Calculations on a sheet of TaWMoSe6 in Cm (1 layer) with r2SCAN+D3(BJ) yield an electron work function of 5.42 eV.